compound, system, functional, remark, result
amorphous gallium zinc oxide (1:1 Ga:Zn) with one O replaced by N, mean over sites, HSE06 hybrid DFT, "a learned potential made the glass; not checked against measurements, and a related check on crystals missed", "V_O filling energy per ½N2 (charge 0 vacant, -1 occupied, ε_F at the CBM, negative if energy is released) -0.42 eV; V_O filling energy per ½N2 (charge +2 vacant, -1 occupied, ε_F at the CBM, negative if energy is released) -1.69 eV"
O-site F dopant in a-InGaZnO4, "at an O site originally bonded to Ga at 1.83 Å, Zn at 1.93 Å, Zn at 1.96 Å", HISS, a learned potential made the glass; not checked against measurements; one site in one model; includes a lasting rearrangement of the glass, "V_O filling energy per ½F2 (charge 0 vacant, +1 occupied, ε_F at the CBM, negative if energy is released) -4.76 eV; V_O filling energy per ½F2 (charge +2 vacant, +1 occupied, ε_F at the CBM, negative if energy is released) -4.86 eV"
Cl on O's site in amorphous In-Ga-Zn oxide (In:Ga:Zn = 3:2:1), mean over sites, HSE06 (relaxed in HSE06), a learned potential made the glass; not checked against measurements, "V_O filling energy per ½Cl2 (charge +2 vacant, +1 occupied, ε_F at the CBM, negative if energy is released) -1.98 eV"
N on O's site in amorphous In-Ga oxide (In:Ga = 1:5), mean over 5 sites with 1 In + 2 Ga around the replaced O, HSE06 hybrid DFT, "a learned potential made the glass; not checked against measurements, and a related check on crystals missed", "V_O filling energy per ½N2 (charge 0 vacant, -1 occupied, ε_F at the CBM, negative if energy is released) -0.52 eV"
Cl on O's site in amorphous In-Ga-Zn oxide (In:Ga:Zn = 5:1:6), "at an O site originally bonded to Zn at 1.94 Å, Zn at 1.97 Å, Zn at 2.03 Å, In at 2.10 Å", HSE06 hybrid DFT, a learned potential made the glass; not checked against measurements; one site in one model; includes a lasting rearrangement of the glass, "V_O filling energy per ½Cl2 (charge +2 vacant, +1 occupied, ε_F at the CBM, negative if energy is released) -1.54 eV"